DFT results

At the transition-state theory on r2SCAN+rVV10 level, the reaction O-H* + RuO4 → O-RuO3(OH)* on hydroxylated monoclinic HfO2(-111) slab with a terminal OH density of 2.3 nm⁻² and a bridging OH density of 2.3 nm⁻² (at a gas pressure of 10 Pa, in a 1.31 nm² simulation cell) (remark: this method missed its lab check on sticking probabilities; a lower path may exist; other bonds change too; the reference surface relaxed to a lower form; the surface rearranged as it relaxed) shows a base-10 logarithm of the reverse rate coefficient in s⁻¹ at 250 °C of 6.7. At the rev-vdW-DF2//r2SCAN+rVV10 level, bis(ethylcyclopentadienyl)ruthenium adsorbed on a full inhibitor layer of 1,3-diisopropylimidazol-2-ylidene (bound by IiPr → C9H15N2* + ½ H2; 1.7 per nm²), less one molecule per cell, on clean TiN(100) (cell footprint 1.78 nm²) (remark: not checked against measurements; its electronic state is in doubt) shows a molecular adsorption energy (negative if bound) of -0.98 eV.